* Σ17 (530) symmetric grain boundary with tilt axis [001] in fcc-Rh: PBEsol (remark: not checked against measurements) work of separation of the interface 4.29 J/m²
* Σ27 (552)[1-10] symmetric tilt grain boundary in fcc Cu: PBEsol (remark: not checked against measurements) work of separation of the interface 2.80 J/m²